First-principles data

Within r²SCAN, YBiV$_2$O$_8$ (yttrium bismuth vanadium oxide) (space group I$\bar{4}$, no. 82) is found to have a hydrostatic charge constant (d$_h$) of 0.0 pC/N, a maximum shear-mode piezoelectric charge coefficient of 15.4 pC/N and a maximum thickness-shear electromechanical coupling coefficient k² of 1.4 %.
Lu$_3$CuSiS$_7$ (space group P6$_3$, no. 173) was studied in r²SCAN, where its hydrostatic charge constant (d$_h$) equals 15.1 pC/N, its algebraically smallest principal piezoelectric strain constant under a polar-axis field equals -16.8 pC/N, its maximum shear-mode piezoelectric charge coefficient equals 52.2 pC/N and its maximum thickness-shear electromechanical coupling coefficient k² equals 23.5 %.